Computed values

- Cs24Th11TiSe36 (Cm): HSEsol net spin moment 0.00 Bohr magnetons per atom
- potassium scandium telluride (KScTe$_{2}$) (I4/mcm): r²SCAN net spin moment 0.00 Bohr magnetons per atom
- Y-Os-Ir compound YOsIr (Imma): r²SCAN net spin moment 0.00 Bohr magnetons per atom
- Ga$_{12}$SbAs$_{2}$P$_{9}$ (P31m): r2SCAN+rVV10 net spin moment 0.00 Bohr magnetons per atom
- ordered Ga$_{0.5}$Al$_{1.5}$Te$_{3}$ (Pm): r2SCAN+rVV10 net spin moment 0.00 Bohr magnetons per atom
- gold indium oxide (AuIn$_{15}$O$_{24}$) (C2): HSE06 net spin moment 0.00 Bohr magnetons per atom
- BaCa(O2)2 (P21/c): r²SCAN net spin moment 0.00 Bohr magnetons per atom
- PbMg$_{8}$Cd$_{15}$Zn$_{8}$O$_{32}$ (C2/m): r2SCANh net spin moment 0.00 Bohr magnetons per atom
- palladium titanium nitride (PdTi$_{39}$N$_{40}$) (Cm): r²SCAN net spin moment 0.00 Bohr magnetons per atom
- Y4MgI (P-6m2): r²SCAN net spin moment 0.11 Bohr magnetons per atom
- V$_{3}$WRe$_{3}$Os$_{2}$Al (I4/mmm): r²SCAN net spin moment 0.00 Bohr magnetons per atom
- LaMg2Ru (Cmcm): r²SCAN net spin moment 0.00 Bohr magnetons per atom